DFT results

According to r²SCAN+U, MnF3 (Imma) has a net magnetization of 1.00 μB/atom.
According to r²SCAN+rVV10, RbCu3O4 (Cmmm) has a net magnetization of 0.00 μB/atom.
According to r²SCAN+rVV10, BeBiCl5 (P-1) has a net magnetization of 0.00 μB/atom.
According to DFT-r2SCAN, TaCsO3 (C2/m) has a net magnetization of 0.00 μB/atom.